Formula	Space group	Case	Theory	Median heat-carrier MFP [nm]	Median heat-carrier speed [km/s]	Median relaxation time of heat-carrying phonons [ps]
Ba3MgGeN4	Pnna	at 300 K	r²SCAN	19	2.0	9.3
ZrWO4	I41/amd	at 600 K	r²SCAN+U	9.7	4.1	3.0